First-principles data

Within r²SCAN+rVV10, Cs2Pt3Se4 (Fmmm, orthorhombic) is found to have a r2SCAN phonon thermal conductivity in the a direction at room temperature from Boltzmann transport theory of 2.89 W/mK, a b-axis κ_l at room temperature obtained by solving the BTE with the r²SCAN functional of 2.62 W/mK, a lattice thermal conductivity κ_L in the c direction at room temperature from the phonon BTE with the r2SCAN functional of 0.48 W/mK, a thermal-conductivity-weighted median phonon mean free path at room temperature from r2SCAN BTE calculations of 16.7 nm, an isotope-pure κ_ph at room temperature, averaged over directions (BTE, r2SCAN) of 2.03 W/mK and a four-phonon contribution to the total scattering rate of heat-carrying phonons at room temperature (BTE, r2SCAN) of 15.3 %.
Within r²SCAN+rVV10, delta-GeS2 is found to have a r2SCAN phonon thermal conductivity in the a direction at room temperature from Boltzmann transport theory of 1.66 W/mK, a b-axis κ_l at room temperature obtained by solving the BTE with the r²SCAN functional of 1.66 W/mK, a lattice thermal conductivity κ_L in the c direction at room temperature from the phonon BTE with the r2SCAN functional of 2.28 W/mK, a thermal-conductivity-weighted median phonon mean free path at room temperature from r2SCAN BTE calculations of 32.2 nm, an isotope-pure κ_ph at room temperature, averaged over directions (BTE, r2SCAN) of 1.90 W/mK and a four-phonon contribution to the total scattering rate of heat-carrying phonons at room temperature (BTE, r2SCAN) of 11.0 %.
Within DFT-r2SCAN, CdZnSb3As (P21/c, monoclinic) is found to have a r2SCAN phonon thermal conductivity in the a direction at room temperature from Boltzmann transport theory of 3.95 W/mK, a b-axis κ_l at room temperature obtained by solving the BTE with the r²SCAN functional of 4.08 W/mK, a lattice thermal conductivity κ_L in the c direction at room temperature from the phonon BTE with the r2SCAN functional of 5.14 W/mK, a thermal-conductivity-weighted median phonon mean free path at room temperature from r2SCAN BTE calculations of 158.1 nm, an isotope-pure κ_ph at room temperature, averaged over directions (BTE, r2SCAN) of 4.38 W/mK and a four-phonon contribution to the total scattering rate of heat-carrying phonons at room temperature (BTE, r2SCAN) of 11.0 %.
Within DFT-r2SCAN, CdZnSbAs (P21/c, monoclinic) (remark: without scattering by electrons) is found to have a r2SCAN phonon thermal conductivity in the a direction at room temperature from Boltzmann transport theory of 1.44 W/mK, a b-axis κ_l at room temperature obtained by solving the BTE with the r²SCAN functional of 1.02 W/mK, a lattice thermal conductivity κ_L in the c direction at room temperature from the phonon BTE with the r2SCAN functional of 1.40 W/mK, an isotope-pure κ_ph at room temperature, averaged over directions (BTE, r2SCAN) of 1.29 W/mK and a largest principal value of the r2SCAN BTE lattice thermal conductivity tensor at room temperature of 1.46 W/mK.
Within DFT-r2SCAN, FeAlN2 (P-4m2, tetragonal) (remark: without scattering by spins) is found to have a r2SCAN phonon thermal conductivity in the a direction at room temperature from Boltzmann transport theory of 102.80 W/mK, a b-axis κ_l at room temperature obtained by solving the BTE with the r²SCAN functional of 102.80 W/mK, a lattice thermal conductivity κ_L in the c direction at room temperature from the phonon BTE with the r2SCAN functional of 83.67 W/mK, an isotope-pure κ_ph at room temperature, averaged over directions (BTE, r2SCAN) of 98.15 W/mK and a largest principal value of the r2SCAN BTE lattice thermal conductivity tensor at room temperature of 102.80 W/mK.
Within r²SCAN+rVV10, Mg2TeS (I-42d) is found to have a r2SCAN phonon thermal conductivity in the a direction at room temperature from Boltzmann transport theory of 8.57 W/mK, a b-axis κ_l at room temperature obtained by solving the BTE with the r²SCAN functional of 8.57 W/mK, a lattice thermal conductivity κ_L in the c direction at room temperature from the phonon BTE with the r2SCAN functional of 8.22 W/mK, a thermal-conductivity-weighted median phonon mean free path at room temperature from r2SCAN BTE calculations of 139.7 nm, an isotope-pure κ_ph at room temperature, averaged over directions (BTE, r2SCAN) of 8.78 W/mK and a four-phonon contribution to the total scattering rate of heat-carrying phonons at room temperature (BTE, r2SCAN) of 10.1 %.
Within DFT-r2SCAN, Be2SiO4 (Pmn21, orthorhombic) is found to have a r2SCAN phonon thermal conductivity in the a direction at room temperature from Boltzmann transport theory of 57.89 W/mK, a b-axis κ_l at room temperature obtained by solving the BTE with the r²SCAN functional of 70.67 W/mK, a lattice thermal conductivity κ_L in the c direction at room temperature from the phonon BTE with the r2SCAN functional of 86.87 W/mK, a thermal-conductivity-weighted median phonon mean free path at room temperature from r2SCAN BTE calculations of 143.6 nm, an isotope-pure κ_ph at room temperature, averaged over directions (BTE, r2SCAN) of 72.56 W/mK and a four-phonon contribution to the total scattering rate of heat-carrying phonons at room temperature (BTE, r2SCAN) of 1.9 %.
LaGeBO5 (P31) was studied in DFT-r2SCAN, where its r2SCAN phonon thermal conductivity in the a direction at room temperature from Boltzmann transport theory equals 2.66 W/mK, its b-axis κ_l at room temperature obtained by solving the BTE with the r²SCAN functional equals 2.66 W/mK, its lattice thermal conductivity κ_L in the c direction at room temperature from the phonon BTE with the r2SCAN functional equals 4.83 W/mK, its thermal-conductivity-weighted median phonon mean free path at room temperature from r2SCAN BTE calculations equals 31.0 nm, its isotope-pure κ_ph at room temperature, averaged over directions (BTE, r2SCAN) equals 3.42 W/mK and its four-phonon contribution to the total scattering rate of heat-carrying phonons at room temperature (BTE, r2SCAN) equals 8.8 %.
Within DFT-r2SCAN, LiBe2AlS4 (P21/c, monoclinic) is found to have a r2SCAN phonon thermal conductivity in the a direction at room temperature from Boltzmann transport theory of 20.48 W/mK, a b-axis κ_l at room temperature obtained by solving the BTE with the r²SCAN functional of 13.38 W/mK, a lattice thermal conductivity κ_L in the c direction at room temperature from the phonon BTE with the r2SCAN functional of 18.77 W/mK, a thermal-conductivity-weighted median phonon mean free path at room temperature from r2SCAN BTE calculations of 144.0 nm, an isotope-pure κ_ph at room temperature, averaged over directions (BTE, r2SCAN) of 17.74 W/mK and a four-phonon contribution to the total scattering rate of heat-carrying phonons at room temperature (BTE, r2SCAN) of 6.4 %.
MgCo2O4 (R3m, rhombohedral) was studied in DFT-r2SCAN (remark: without scattering by electrons or spins), where its r2SCAN phonon thermal conductivity in the a direction at room temperature from Boltzmann transport theory equals 29.95 W/mK, its b-axis κ_l at room temperature obtained by solving the BTE with the r²SCAN functional equals 29.95 W/mK, its lattice thermal conductivity κ_L in the c direction at room temperature from the phonon BTE with the r2SCAN functional equals 27.49 W/mK, its isotope-pure κ_ph at room temperature, averaged over directions (BTE, r2SCAN) equals 29.32 W/mK and its largest principal value of the r2SCAN BTE lattice thermal conductivity tensor at room temperature equals 29.95 W/mK.
Pr2O2S (P63/mmc, hexagonal) was studied in r²SCAN+rVV10, where its r2SCAN phonon thermal conductivity in the a direction at room temperature from Boltzmann transport theory equals 16.66 W/mK, its b-axis κ_l at room temperature obtained by solving the BTE with the r²SCAN functional equals 16.66 W/mK, its lattice thermal conductivity κ_L in the c direction at room temperature from the phonon BTE with the r2SCAN functional equals 10.99 W/mK, its thermal-conductivity-weighted median phonon mean free path at room temperature from r2SCAN BTE calculations equals 66.5 nm, its isotope-pure κ_ph at room temperature, averaged over directions (BTE, r2SCAN) equals 14.80 W/mK and its four-phonon contribution to the total scattering rate of heat-carrying phonons at room temperature (BTE, r2SCAN) equals 4.0 %.
Within r²SCAN+rVV10, CdSb2 (P41212) is found to have a r2SCAN phonon thermal conductivity in the a direction at room temperature from Boltzmann transport theory of 2.72 W/mK, a b-axis κ_l at room temperature obtained by solving the BTE with the r²SCAN functional of 2.72 W/mK, a lattice thermal conductivity κ_L in the c direction at room temperature from the phonon BTE with the r2SCAN functional of 2.21 W/mK, a thermal-conductivity-weighted median phonon mean free path at room temperature from r2SCAN BTE calculations of 140.3 nm, an isotope-pure κ_ph at room temperature, averaged over directions (BTE, r2SCAN) of 2.57 W/mK and a four-phonon contribution to the total scattering rate of heat-carrying phonons at room temperature (BTE, r2SCAN) of 13.0 %.
Within DFT-r2SCAN, HfSnO4 (P2/c) is found to have a r2SCAN phonon thermal conductivity in the a direction at room temperature from Boltzmann transport theory of 17.33 W/mK, a b-axis κ_l at room temperature obtained by solving the BTE with the r²SCAN functional of 12.66 W/mK, a lattice thermal conductivity κ_L in the c direction at room temperature from the phonon BTE with the r2SCAN functional of 17.91 W/mK, a thermal-conductivity-weighted median phonon mean free path at room temperature from r2SCAN BTE calculations of 76.9 nm, an isotope-pure κ_ph at room temperature, averaged over directions (BTE, r2SCAN) of 16.15 W/mK and a four-phonon contribution to the total scattering rate of heat-carrying phonons at room temperature (BTE, r2SCAN) of 2.8 %.
orthorhombic MgGeN2 (Pna21) was studied in DFT-r2SCAN, where its r2SCAN phonon thermal conductivity in the a direction at room temperature from Boltzmann transport theory equals 62.58 W/mK, its b-axis κ_l at room temperature obtained by solving the BTE with the r²SCAN functional equals 66.05 W/mK, its lattice thermal conductivity κ_L in the c direction at room temperature from the phonon BTE with the r2SCAN functional equals 67.57 W/mK, its thermal-conductivity-weighted median phonon mean free path at room temperature from r2SCAN BTE calculations equals 279.9 nm, its isotope-pure κ_ph at room temperature, averaged over directions (BTE, r2SCAN) equals 72.27 W/mK and its four-phonon contribution to the total scattering rate of heat-carrying phonons at room temperature (BTE, r2SCAN) equals 1.9 %.
HgZnSeS (R3m, rhombohedral) was studied in r²SCAN+rVV10, where its r2SCAN phonon thermal conductivity in the a direction at room temperature from Boltzmann transport theory equals 2.06 W/mK, its b-axis κ_l at room temperature obtained by solving the BTE with the r²SCAN functional equals 2.06 W/mK, its lattice thermal conductivity κ_L in the c direction at room temperature from the phonon BTE with the r2SCAN functional equals 0.98 W/mK, its thermal-conductivity-weighted median phonon mean free path at room temperature from r2SCAN BTE calculations equals 11.1 nm, its isotope-pure κ_ph at room temperature, averaged over directions (BTE, r2SCAN) equals 1.73 W/mK and its four-phonon contribution to the total scattering rate of heat-carrying phonons at room temperature (BTE, r2SCAN) equals 35.8 %.
Sc3InS6 (R3, rhombohedral) was studied in DFT-r2SCAN, where its r2SCAN phonon thermal conductivity in the a direction at room temperature from Boltzmann transport theory equals 2.75 W/mK, its b-axis κ_l at room temperature obtained by solving the BTE with the r²SCAN functional equals 2.75 W/mK, its lattice thermal conductivity κ_L in the c direction at room temperature from the phonon BTE with the r2SCAN functional equals 3.14 W/mK, its thermal-conductivity-weighted median phonon mean free path at room temperature from r2SCAN BTE calculations equals 47.9 nm, its isotope-pure κ_ph at room temperature, averaged over directions (BTE, r2SCAN) equals 2.88 W/mK and its four-phonon contribution to the total scattering rate of heat-carrying phonons at room temperature (BTE, r2SCAN) equals 5.9 %.